crystal  case  theory  tail gauche bond count [per cell]  average number of molecule–surface bonds [per molecule]  mean bonding distance between oxygen in the molecule and iridium in the surface [angstrom]
bare Ir(111) surface  ordered monolayer of the phosphonic acid C11H25O3P (R-PO(OH)2 → RPO3H* + ½ H2, R = undecyl), 3.93 molecules per nm², 1 per cell  rev-vdW-DF2  0  2  2.16